Calculated properties

Task: estimate the HSE06 on r²SCAN geometries result for an O atom (bonded to 2 In, 1 Ga and 1 Zn; 2.83 Å from the defect) at interstitial H (charge -1; as H on metal; nearest metals Zn at 1.7 Å, Zn at 1.7 Å, In at 2.6 Å, Ga at 3.3 Å and Zn at 3.3 Å) in amorphous InGaZnO4 (remark: such values missed their lab check; a learned potential made the glass; usually not the lowest form at this charge).
Answer: quadrupole coupling C_Q of ¹⁷O -2.46 MHz